formula & space group & system & method & remark & a-axis lattice thermal conductivity of a single 100 nm grain [W/m-K] & lattice thermal conductivity along the b axis within a single 100 nm grain [W/m-K] & intragranular κ_lat along the c axis (grain size 100 nm) [W/m-K] \\
\hline
Mg2Ga2Se3S2 & P-3m1 & at 300 K & r2SCAN+rVV10 & - & 7.2 & 7.2 & 0.61 \\
SrCaZnBi2 & Cmc2_1, No. 36 & at 600 K & r2SCAN+rVV10 & - & 0.76 & 0.55 & 0.46 \\
Nb2Al & P42/mnm & at 300 K & r²SCAN & metallic, and in good metals electrons carry most of the heat; the lattice part leaves out scattering by electrons, so may be too high & 6.8 & 6.8 & 12 \\
InVO(PO4) & P-1, No. 2 & at 600 K & r2SCAN+U & - & 2.3 & 2.8 & 2.0 \\
rhombohedral B4C & - & at 300 K & r²SCAN & - & 46 & 46 & 51 \\
SrAgAs & P6_3/mmc, No. 194 & at 300 K & r²SCAN & - & 2.1 & 2.1 & 1.5 \\
AuRhO2 & P63/mmc & at 300 K & r²SCAN & - & 36 & 36 & 20 \\
MgFeSn2O6 & P1, No. 1 & at 300 K & r2SCAN+U & - & 5.5 & 5.5 & 4.7 \\
SnP2Se3S3 & R3, No. 146 & at 600 K & r2SCAN+rVV10 & - & 1.5 & 1.5 & 0.45 \\
Bi2IrO6 & Pc, No. 7 & at 300 K & r²SCAN & - & 0.93 & 2.1 & 2.5 \\
MnVSbO6 & Pbcn & at 600 K & r2SCAN+U & - & 3.4 & 1.7 & 4.6 \\
Y(CN2)F & Cmcm, No. 63 & at 300 K & r²SCAN & - & 6.9 & 3.6 & 5.3 \\
SrAlSiN3 & P2_1, No. 4 & at 600 K & r²SCAN & - & 5.2 & 5.2 & 5.0 \\
Fe(SeO4)F & C2/c & at 600 K & r2SCAN+U & - & 2.2 & 1.1 & 2.2 \\
Li2ZnGeSe4 & Pc & at 600 K & r²SCAN & - & 1.5 & 1.3 & 1.4 \\
NbVO4 & C2/m & at 300 K & r2SCAN+U & - & 6.4 & 12 & 6.3 \\
Ag2In2GeS6 & Cc, No. 9 & at 300 K & r²SCAN & - & 0.51 & 0.39 & 0.51 \\
BaMgO2 & Cmcm & at 300 K & r²SCAN & - & 6.3 & 3.1 & 5.1 \\
RbEuSiS4 & P2_12_12_1, No. 19 & at 600 K & r2SCAN+rVV10 & - & 0.47 & 0.52 & 0.25 \\
Cu4HfTe4 & I-42m & at 300 K & r2SCAN+rVV10 & - & 2.1 & 2.1 & 1.6 \\
Cu2O3 & Fdd2 & at 300 K & r²SCAN & - & 20 & 13 & 8.5 \\
NaBa3SbO6 & R-3c, No. 167 & at 300 K & r²SCAN & - & 2.4 & 2.4 & 3.1 \\
AuRhSnS3 & Cmcm, No. 63 & at 300 K & r²SCAN & metallic, and in good metals electrons carry most of the heat; the lattice part leaves out scattering by electrons, so may be too high & 1.7 & 0.41 & 1.2 \\
Sc2In4O9 & P-3c1, No. 165 & at 600 K & r²SCAN & - & 3.4 & 3.4 & 3.2 \\